When a surface Y atom (bonded to 5 O, and to F of the adsorbate; 1.5 Å below the adsorbate-free surface's top heavy atom) beside reacted hexafluoroacetylacetone (enol) (split into C5HF6O2 (on Y) and H (on O)) on fluorinated bixbyite Y2O3(111), with 3.1 bridging F per nm² (coverage 0.52 per nm²) is calculated with HSE06 ΔSCF on r2SCAN+rVV10 geometries (remark: its lab check passed, but had no case like this; its calibration, in a metal, may not carry over; other products may be lower; less sure for a transition metal in a compound), the Y 3d5/2 core ionization energy (relative to the vacuum level of the surface with no adsorbate, calibrated using one experimental peak) is 161.47 eV.